When Cd2CuI5 (P2_1/m, No. 11) is calculated with r2SCAN+rVV10, the atomic volume is 34.0 A^3/atom.
When AuBiO2 (R-3m, No. 166) is calculated with HSE06, the computed energy gap is 1.57 eV.